* 4H-SiC in P63mc, interstitial Na, 4H polytype, charge +1, no free-carrier scattering, 1e20 defects/cm³: r2SCAN + T-matrix and Boltzmann transport (remark: this method missed its lab check on dopants that give free carriers; the defect's scattering is probably a little low) mean phonon-defect scattering rate from the force-constant change alone (2 THz) 0.048 ns⁻¹, mean phonon-defect scattering rate from the force-constant change alone (3 THz) 0.25 ns⁻¹, mean phonon-defect scattering rate from the force-constant change alone (4 THz) 0.84 ns⁻¹, mean phonon-defect scattering rate from the force-constant change alone (6 THz) 5.0 ns⁻¹, mean phonon-defect scattering rate from the force-constant change alone (8 THz) 33 ns⁻¹, mean phonon-defect scattering rate from the force-constant change alone (12 THz) 120 ns⁻¹
* c-BP, Mg(i), charge +2, no free-carrier scattering, 1e20 defects/cm³: PBEsol (partly with r2SCAN force constants) + T-matrix and Boltzmann transport (remark: the same calculation in r2SCAN missed its lab check on dopants that give free carriers; from a small supercell, whose images affect the defect strongly) mean phonon-defect scattering rate from the force-constant change alone (1.5 THz) 0.030 ns⁻¹, mean phonon-defect scattering rate from the force-constant change alone (2 THz) 0.096 ns⁻¹, mean phonon-defect scattering rate from the force-constant change alone (3 THz) 0.51 ns⁻¹, mean phonon-defect scattering rate from the force-constant change alone (4 THz) 1.8 ns⁻¹, mean phonon-defect scattering rate from the force-constant change alone (6 THz) 15 ns⁻¹, mean phonon-defect scattering rate from the force-constant change alone (8 THz) 77 ns⁻¹
* As1 In1, Se(As), charge +1, no free-carrier scattering, 1e20 defects/cm³: HSE06 (partly with r2SCAN force constants) + T-matrix and Boltzmann transport (remark: the same calculation in r2SCAN missed its lab check on dopants that give free carriers; the defect's scattering is probably a little low) mean phonon-defect scattering rate from the force-constant change alone (0.5 THz) 0.0062 ns⁻¹, mean phonon-defect scattering rate from the force-constant change alone (1 THz) 0.33 ns⁻¹, mean phonon-defect scattering rate from the force-constant change alone (1.5 THz) 6.3 ns⁻¹, mean phonon-defect scattering rate from the force-constant change alone (2 THz) 7.5 ns⁻¹
* diamond (C), B(C), charge -1, no free-carrier scattering, 1e20 defects/cm³: HSE06 (partly with r2SCAN force constants) + T-matrix and Boltzmann transport (remark: the same calculation in r2SCAN missed its lab check on dopants that give free carriers) mean phonon-defect scattering rate from the force-constant change alone (4 THz) 0.0057 ns⁻¹, mean phonon-defect scattering rate from the force-constant change alone (6 THz) 0.029 ns⁻¹, mean phonon-defect scattering rate from the force-constant change alone (8 THz) 0.097 ns⁻¹, mean phonon-defect scattering rate from the force-constant change alone (12 THz) 0.60 ns⁻¹, mean phonon-defect scattering rate from the force-constant change alone (16 THz) 4.5 ns⁻¹, mean phonon-defect scattering rate from the force-constant change alone (24 THz) 14 ns⁻¹
* α-Al2O3, Au(Al), charge -2, Au relaxed off the site, no free-carrier scattering, 1e20 defects/cm³: HSE06 (partly with r2SCAN force constants) + T-matrix and Boltzmann transport (remark: the same calculation in r2SCAN missed its lab check on dopants that give free carriers; the defect's scattering is probably a little low) mean phonon-defect scattering rate from the force-constant change alone (2 THz) 1.6 ns⁻¹, mean phonon-defect scattering rate from the force-constant change alone (3 THz) 7.9 ns⁻¹, mean phonon-defect scattering rate from the force-constant change alone (4 THz) 30 ns⁻¹, mean phonon-defect scattering rate from the force-constant change alone (6 THz) 280 ns⁻¹, mean phonon-defect scattering rate from the force-constant change alone (8 THz) 200 ns⁻¹, mean phonon-defect scattering rate from the force-constant change alone (12 THz) 230 ns⁻¹
* Mg1 O1, P(Mg), charge +1, no free-carrier scattering, 1e20 defects/cm³: HSE06 (partly with r2SCAN force constants) + T-matrix and Boltzmann transport (remark: the same calculation in r2SCAN missed its lab check on dopants that give free carriers; the defect's scattering is probably a little low) mean phonon-defect scattering rate from the force-constant change alone (2 THz) 0.91 ns⁻¹, mean phonon-defect scattering rate from the force-constant change alone (3 THz) 4.6 ns⁻¹, mean phonon-defect scattering rate from the force-constant change alone (4 THz) 14 ns⁻¹, mean phonon-defect scattering rate from the force-constant change alone (6 THz) 120 ns⁻¹, mean phonon-defect scattering rate from the force-constant change alone (8 THz) 150 ns⁻¹, mean phonon-defect scattering rate from the force-constant change alone (12 THz) 190 ns⁻¹
* Al1 Sb1, As(Sb), neutral, 1e20 defects/cm³: HSE06 (partly with r2SCAN force constants) + T-matrix and Boltzmann transport (remark: the same calculation in r2SCAN missed its lab check) mean phonon-defect scattering rate from the force-constant change alone (0.5 THz) 0.0021 ns⁻¹, mean phonon-defect scattering rate from the force-constant change alone (1 THz) 0.050 ns⁻¹, mean phonon-defect scattering rate from the force-constant change alone (1.5 THz) 0.63 ns⁻¹, mean phonon-defect scattering rate from the force-constant change alone (2 THz) 5.3 ns⁻¹, mean phonon-defect scattering rate from the force-constant change alone (3 THz) 13 ns⁻¹
* beta-Ga2O3 in C2/m, P on O's site, threefold (two tetrahedral Ga neighbors) O site, charge +1, P relaxed off the site, no free-carrier scattering, 1e20 defects/cm³: PBEsol (partly with r2SCAN force constants) + T-matrix and Boltzmann transport (remark: the same calculation in r2SCAN missed its lab check on dopants that give free carriers; the defect's scattering is probably a little low; the longest shear waves are probably too slow) mean phonon-defect scattering rate from the force-constant change alone (1 THz) 0.41 ns⁻¹
* cubic In2O3, Mo(In), C2-symmetric In site, charge +3, no free-carrier scattering, 1e20 defects/cm³: r2SCAN + T-matrix and Boltzmann transport (remark: this method missed its lab check on dopants that give free carriers; the defect's scattering is probably a little low) mean phonon-defect scattering rate from the force-constant change alone (0.5 THz) 0.077 ns⁻¹, mean phonon-defect scattering rate from the force-constant change alone (1 THz) 1.1 ns⁻¹, mean phonon-defect scattering rate from the force-constant change alone (1.5 THz) 5.7 ns⁻¹, mean phonon-defect scattering rate from the force-constant change alone (2 THz) 22 ns⁻¹, mean phonon-defect scattering rate from the force-constant change alone (3 THz) 110 ns⁻¹, mean phonon-defect scattering rate from the force-constant change alone (4 THz) 120 ns⁻¹
* In1 N1, Zn(In), charge -1, no free-carrier scattering, 1e20 defects/cm³: r2SCAN + T-matrix and Boltzmann transport (remark: this method missed its lab check on dopants that give free carriers; the defect's scattering is probably a little low) mean phonon-defect scattering rate from the force-constant change alone (0.5 THz) 0.0021 ns⁻¹, mean phonon-defect scattering rate from the force-constant change alone (1 THz) 0.046 ns⁻¹, mean phonon-defect scattering rate from the force-constant change alone (1.5 THz) 0.30 ns⁻¹, mean phonon-defect scattering rate from the force-constant change alone (2 THz) 1.2 ns⁻¹, mean phonon-defect scattering rate from the force-constant change alone (3 THz) 14 ns⁻¹, mean phonon-defect scattering rate from the force-constant change alone (4 THz) 20 ns⁻¹
* zinc-blende AlP, F(P), neutral, F relaxed off the site, like an interstitial beside a vacancy, 1e20 defects/cm³: PBEsol (partly with r2SCAN force constants) + T-matrix and Boltzmann transport (remark: the same calculation in r2SCAN missed its lab check) mean phonon-defect scattering rate from the force-constant change alone (1 THz) 0.50 ns⁻¹, mean phonon-defect scattering rate from the force-constant change alone (1.5 THz) 4.2 ns⁻¹, mean phonon-defect scattering rate from the force-constant change alone (2 THz) 42 ns⁻¹, mean phonon-defect scattering rate from the force-constant change alone (3 THz) 100 ns⁻¹, mean phonon-defect scattering rate from the force-constant change alone (4 THz) 94 ns⁻¹, mean phonon-defect scattering rate from the force-constant change alone (6 THz) 120 ns⁻¹
* Si, Hf(Si), neutral, Hf relaxed off the site, 1e20 defects/cm³: PBEsol (partly with r2SCAN force constants) + T-matrix and Boltzmann transport (remark: the same calculation in r2SCAN missed its lab check; from a small supercell, whose images affect the defect strongly) mean phonon-defect scattering rate from the force-constant change alone (1 THz) 0.38 ns⁻¹, mean phonon-defect scattering rate from the force-constant change alone (1.5 THz) 2.2 ns⁻¹, mean phonon-defect scattering rate from the force-constant change alone (2 THz) 9.3 ns⁻¹, mean phonon-defect scattering rate from the force-constant change alone (3 THz) 220 ns⁻¹, mean phonon-defect scattering rate from the force-constant change alone (4 THz) 150 ns⁻¹, mean phonon-defect scattering rate from the force-constant change alone (6 THz) 110 ns⁻¹
* In1 P1, B(i), charge +1, no free-carrier scattering, 1e20 defects/cm³: r2SCAN + T-matrix and Boltzmann transport (remark: this method missed its lab check on dopants that give free carriers; the defect's scattering is probably a little low) mean phonon-defect scattering rate from the force-constant change alone (0.5 THz) 0.088 ns⁻¹, mean phonon-defect scattering rate from the force-constant change alone (1 THz) 4.4 ns⁻¹, mean phonon-defect scattering rate from the force-constant change alone (1.5 THz) 90 ns⁻¹, mean phonon-defect scattering rate from the force-constant change alone (2 THz) 49 ns⁻¹, mean phonon-defect scattering rate from the force-constant change alone (3 THz) 36 ns⁻¹
* As1 Ga1, Ca(Ga), charge -1, no free-carrier scattering, 1e20 defects/cm³: HSE06 (partly with r2SCAN force constants) + T-matrix and Boltzmann transport (remark: the same calculation in r2SCAN missed its lab check on dopants that give free carriers; the defect's scattering is probably a little low; from a small supercell, whose images affect the defect strongly) mean phonon-defect scattering rate from the force-constant change alone (0.5 THz) 0.18 ns⁻¹, mean phonon-defect scattering rate from the force-constant change alone (1 THz) 8.0 ns⁻¹, mean phonon-defect scattering rate from the force-constant change alone (1.5 THz) 95 ns⁻¹, mean phonon-defect scattering rate from the force-constant change alone (2 THz) 96 ns⁻¹, mean phonon-defect scattering rate from the force-constant change alone (3 THz) 59 ns⁻¹, mean phonon-defect scattering rate from the force-constant change alone (4 THz) 5.1 ns⁻¹
* Al1 N1, Br(N), charge +2, no free-carrier scattering, 1e20 defects/cm³: r2SCAN + T-matrix and Boltzmann transport (remark: this method missed its lab check on dopants that give free carriers; the defect's scattering is probably a little low) mean phonon-defect scattering rate from the force-constant change alone (2 THz) 0.18 ns⁻¹, mean phonon-defect scattering rate from the force-constant change alone (3 THz) 1.2 ns⁻¹, mean phonon-defect scattering rate from the force-constant change alone (4 THz) 5.0 ns⁻¹, mean phonon-defect scattering rate from the force-constant change alone (6 THz) 140 ns⁻¹, mean phonon-defect scattering rate from the force-constant change alone (8 THz) 140 ns⁻¹, mean phonon-defect scattering rate from the force-constant change alone (12 THz) 140 ns⁻¹
* rhombohedral Ga1 In1 O4 Zn1 in R3m, Na(In), ordered model, charge -2, no free-carrier scattering, 1e20 defects/cm³: HSE06 (partly with r2SCAN force constants) + T-matrix and Boltzmann transport (remark: the same calculation in r2SCAN missed its lab check on dopants that give free carriers; the defect's scattering is probably a little low; the change in the bonds probably reaches beyond the atoms calculated; the real, disordered material conducts heat much less well) mean phonon-defect scattering rate from the force-constant change alone (0.5 THz) 0.028 ns⁻¹, mean phonon-defect scattering rate from the force-constant change alone (1 THz) 0.41 ns⁻¹, mean phonon-defect scattering rate from the force-constant change alone (1.5 THz) 2.1 ns⁻¹, mean phonon-defect scattering rate from the force-constant change alone (2 THz) 54 ns⁻¹, mean phonon-defect scattering rate from the force-constant change alone (3 THz) 67 ns⁻¹, mean phonon-defect scattering rate from the force-constant change alone (4 THz) 77 ns⁻¹
* Al1 As1, Cu(Al), charge -2, no free-carrier scattering, 1e20 defects/cm³: HSE06 (partly with r2SCAN force constants) + T-matrix and Boltzmann transport (remark: the same calculation in r2SCAN missed its lab check on dopants that give free carriers; the defect's scattering is probably a little low) mean phonon-defect scattering rate from the force-constant change alone (0.5 THz) 0.0075 ns⁻¹, mean phonon-defect scattering rate from the force-constant change alone (1 THz) 0.13 ns⁻¹, mean phonon-defect scattering rate from the force-constant change alone (1.5 THz) 0.88 ns⁻¹, mean phonon-defect scattering rate from the force-constant change alone (2 THz) 6.1 ns⁻¹, mean phonon-defect scattering rate from the force-constant change alone (3 THz) 62 ns⁻¹, mean phonon-defect scattering rate from the force-constant change alone (4 THz) 51 ns⁻¹
* Ga1 N1, Sn(Ga), charge +1, no free-carrier scattering, 1e20 defects/cm³: HSE06 (partly with r2SCAN force constants) + T-matrix and Boltzmann transport (remark: the same calculation in r2SCAN missed its lab check on dopants that give free carriers; the defect's scattering is probably a little low) mean phonon-defect scattering rate from the force-constant change alone (1 THz) 0.0046 ns⁻¹, mean phonon-defect scattering rate from the force-constant change alone (1.5 THz) 0.029 ns⁻¹, mean phonon-defect scattering rate from the force-constant change alone (2 THz) 0.11 ns⁻¹, mean phonon-defect scattering rate from the force-constant change alone (3 THz) 0.72 ns⁻¹, mean phonon-defect scattering rate from the force-constant change alone (4 THz) 5.5 ns⁻¹, mean phonon-defect scattering rate from the force-constant change alone (6 THz) 10 ns⁻¹
* c-BN, C(N), charge -1, no free-carrier scattering, 1e20 defects/cm³: PBEsol (partly with r2SCAN force constants) + T-matrix and Boltzmann transport (remark: the same calculation in r2SCAN missed its lab check on dopants that give free carriers; the defect's scattering is probably a little low) mean phonon-defect scattering rate from the force-constant change alone (3 THz) 0.0011 ns⁻¹, mean phonon-defect scattering rate from the force-constant change alone (4 THz) 0.0043 ns⁻¹, mean phonon-defect scattering rate from the force-constant change alone (6 THz) 0.027 ns⁻¹, mean phonon-defect scattering rate from the force-constant change alone (8 THz) 0.095 ns⁻¹, mean phonon-defect scattering rate from the force-constant change alone (12 THz) 0.56 ns⁻¹, mean phonon-defect scattering rate from the force-constant change alone (16 THz) 2.9 ns⁻¹
* Ga1 P1, C(Ga), charge -1, C relaxed off the site, no free-carrier scattering, 1e20 defects/cm³: PBEsol (partly with r2SCAN force constants) + T-matrix and Boltzmann transport (remark: the same calculation in r2SCAN missed its lab check on dopants that give free carriers; the defect's scattering is probably a little low; from a small supercell, whose images affect the defect strongly) mean phonon-defect scattering rate from the force-constant change alone (0.5 THz) 0.024 ns⁻¹, mean phonon-defect scattering rate from the force-constant change alone (1 THz) 0.51 ns⁻¹, mean phonon-defect scattering rate from the force-constant change alone (1.5 THz) 4.7 ns⁻¹, mean phonon-defect scattering rate from the force-constant change alone (2 THz) 41 ns⁻¹, mean phonon-defect scattering rate from the force-constant change alone (3 THz) 69 ns⁻¹
* rutile SnO2 in P42/mnm, N(O), neutral, 1 unpaired electron, 1e20 defects/cm³: HSE06 (partly with r2SCAN force constants) + T-matrix and Boltzmann transport (remark: the same calculation in r2SCAN missed its lab check; leaves out scattering by the defect's spin or reorientation) mean phonon-defect scattering rate from the force-constant change alone (1.5 THz) 0.10 ns⁻¹, mean phonon-defect scattering rate from the force-constant change alone (2 THz) 0.38 ns⁻¹, mean phonon-defect scattering rate from the force-constant change alone (3 THz) 3.4 ns⁻¹, mean phonon-defect scattering rate from the force-constant change alone (4 THz) 6.1 ns⁻¹, mean phonon-defect scattering rate from the force-constant change alone (6 THz) 5.3 ns⁻¹, mean phonon-defect scattering rate from the force-constant change alone (8 THz) 21 ns⁻¹
* zinc-blende Ge0.5Si0.5 in F-43m, W(Ge), ordered model, neutral, 2 unpaired electrons, 1e20 defects/cm³: r2SCAN + T-matrix and Boltzmann transport (remark: this method missed its lab check; leaves out scattering by the defect's spin or reorientation; the real, disordered material conducts heat much less well) mean phonon-defect scattering rate from the force-constant change alone (0.5 THz) 0.018 ns⁻¹, mean phonon-defect scattering rate from the force-constant change alone (1 THz) 0.29 ns⁻¹, mean phonon-defect scattering rate from the force-constant change alone (1.5 THz) 1.7 ns⁻¹, mean phonon-defect scattering rate from the force-constant change alone (2 THz) 7.3 ns⁻¹, mean phonon-defect scattering rate from the force-constant change alone (3 THz) 59 ns⁻¹, mean phonon-defect scattering rate from the force-constant change alone (4 THz) 41 ns⁻¹
* β-Si3N4, Y(Si), charge -1, no free-carrier scattering, 1e20 defects/cm³: r2SCAN + T-matrix and Boltzmann transport (remark: this method missed its lab check on dopants that give free carriers; the defect's scattering is probably a little low; this method makes the pure crystal's conductivity far too high) mean phonon-defect scattering rate from the force-constant change alone (2 THz) 4.1 ns⁻¹, mean phonon-defect scattering rate from the force-constant change alone (3 THz) 59 ns⁻¹, mean phonon-defect scattering rate from the force-constant change alone (4 THz) 220 ns⁻¹, mean phonon-defect scattering rate from the force-constant change alone (6 THz) 260 ns⁻¹, mean phonon-defect scattering rate from the force-constant change alone (8 THz) 190 ns⁻¹, mean phonon-defect scattering rate from the force-constant change alone (12 THz) 140 ns⁻¹